Compound & Space group & Case & Theory & Remark & Formation energy [eV] \\
\hline
tetragonal MgPd$_2$Ga & #123 & neutral H$_{\mathrm{i}}$ defect, 32-atom host supercell, chemical potentials taken from the elemental phases & LAK & doubtful: it includes the strain energy of another functional's geometry & 0.9 \\